{"formula": "clean Mo(110) vs. a-Si₃N₄, σ(NH₂) = 4.3 nm⁻², σ(NH) = 4.3 nm⁻²", "case": "initial uptake of Mo(CO)6 after the inhibitor aniline (100 Pa; a layer with a one-molecule gap in each cell wherever it stays), gas-phase precursor at a pressure of 10 Pa", "xc": "transition-state theory on r2SCAN+rVV10 (no better than guessing on published processes)", "remark": "this method missed its lab check on sticking probabilities; first steps on ideal surfaces, not a film's selectivity; one patch of a glass that a learned potential made; the slab has a lower form; this approach missed its lab check on selectivity; uptake on Mo(110) may be too high", "log10 of the uptake rate ratio of Mo(110) to Si₃N₄ at 150 °C": 11.8, "log10 of the uptake rate ratio of Mo(110) to Si₃N₄ at 250 °C": 10.3, "log10 of the uptake rate ratio of Mo(110) to Si₃N₄ at 350 °C": 9.3}